Calculated properties

Task: estimate the LAK on r2SCAN geometries result for an O atom (bonded to 2 In, 1 Ga and 1 Zn at 1.85 to 2.25 Å) in amorphous InGaZnO4 of low density (5.24 g/cm³) (defect-free, quenched sample 7) (remark: such values missed their lab check; a learned potential made the glass).
Answer: quadrupole coupling C_Q of ¹⁷O -1.83 MHz